- monoclinic Mo1 S1 Se1 (C2/m), (100) biaxial strain, ε = +1%: r2SCAN+rVV10 (remark: doubtful) effective mass of electrons 0.67 m₀
- Ge3Si7 (Cm): DFT (PBE) (remark: doubtful) effective mass of electrons 0.26 m₀
- PbCaO2 (Pmma): PBE+D3 effective mass of electrons 0.26 m₀
- GaB4N5 (R3m), +2% biaxial strain in the (10-10) plane: DFT (r2SCAN) effective mass of electrons 0.50 m₀
- Pb4SSe2Te (Pm): LAK effective mass of electrons 0.37 m₀
- rhombohedral ZnSnO3 (zinc tin oxide) (R3c), (0001) biaxial strain, ε = +3%: DFT (PBE) effective mass of electrons 0.15 m₀
- BaPbSn2O6 (P4/mmm), +1% uniaxial strain along [001], other dimensions held: DFT (r2SCAN) effective mass of electrons 0.24 m₀
- orthorhombic Ge2 O6 Sn1 (C222), under 4 GPa pressure: DFT (PBE) effective mass of electrons 0.41 m₀
- TaNbO5 (P2/m), +1% biaxial strain in the (100) plane: LAK (remark: doubtful) effective mass of electrons 0.73 m₀
- pyrochlore Y2Mn2O7: DFT (PBEsol) (remark: doubtful) effective mass of electrons 0.85 m₀
- trigonal CdZn2Te3 (cadmium zinc telluride) (P3m1), +1% axial strain in the [1-100] direction: DFT-LDA effective mass of electrons 0.07 m₀
- orthorhombic YAlZrO5 (yttrium aluminum zirconium oxide) (Amm2), under 6 GPa pressure: DFT (r2SCAN) effective mass of electrons 0.70 m₀